Computed values

With PET-OMAD-S (machine-learned potential), we obtain for AgAlGaS3Br (#8) ((1+1) SL) a compression modulus of 34 GPa.